First-principles data

Q: What does r2SCAN+rVV10 give for the reaction Ge-O-H* + LaCp3 → Ge-O-La(C5H5)2* + CpH (next cycle's ligand exchange; following O-H* + GeCl4 → O-GeCl3* + HCl and then O-GeCl3* + H2O → O-GeCl2(OH)* + HCl and then O-GeCl2(OH)* + H2O → O-GeCl(OH)2* + HCl and then O-GeCl(OH)2* + H2O → O-Ge(OH)3* + HCl; the grafted Ge is bonded to one O of the surface) on α-cristobalite SiO2(101) with 4.9 single silanols per nm² (1.63 nm² cell)?
A: The length of the new La-O bond in the product is 2.18 Å.